{"compound": "aminated m-HfO2(001) with 3.8 bridging NH2/nm² and 3.8 bridging OH/nm²", "system": "O atom (bonded to Ru, and to Hf of the surface) of intact adsorbed RuO4, coverage 0.95 per nm²", "method": "PBEsol ΔSCF on r²SCAN+rVV10 geometries", "remark": "not checked against measurements; the surface is metastable, as it has a lower form; less sure, as electrons probably drifted into a level that the hole pulls down", "core-level O 1s binding-energy shift (relative to O bonded to Ru in gaseous RuO4) [eV]": -2.72}
{"compound": "α-quartz SiO2(10-10) with 7.6 vicinal silanols per nm²", "system": "ordered monolayer of the silanetriol C8H20O3Si (O-H* + R-Si(OH)3 → O-Si(OH)2R* + H2O, R = octyl), 3.82 molecules per nm², 1 per cell", "method": "optB88-vdW on rev-vdW-DF2 geometries", "remark": "not checked against measurements; the silanes aren't cross-linked", "reaction energy per molecule (from the uncoated surface and the gas, negative if favourable) [eV]": -1.59}